Q: What does HSE give for SrFCl (space group P6_3/mmc)?
A: The theoretical bandgap is 7.12 eV.